{"compound": "monoclinic TaHfS2Se2", "space_group": "Cm, #8", "system": "free-standing 2D crystal, 2L", "method": "rVV10", "cleaving energy [J/m2]": 0.46}